Q: What does RPBE give for diffusion of the Si self-interstitial along the coincidence interface of Si-terminated CoSi2(111) with N-terminated wurtzite AlN(000-1) (matched at 9:13 surface cells, rotated by 13.9°, AlN strained by 0.7% and 0.7%) (remark: the same calculation in r2SCAN missed its lab check; an idealized interface; the defect's lowest form includes an antisite, and might come apart)?
A: The ΔE<sub>seg</sub> (reference: same defect in bulk CoSi<sub>2</sub>, negative = segregation favored) is -1.66 eV.

Q: What does RPBE give for diffusion of the pair of substitutional Sb and a vacancy on Si sites along the Σ5 (310)[001] symmetric tilt grain boundary in fluorite CoSi2 (remark: not checked against measurements)?
A: The ΔE<sub>seg</sub> (reference: same defect in bulk CoSi<sub>2</sub>, negative = segregation favored) is -2.02 eV.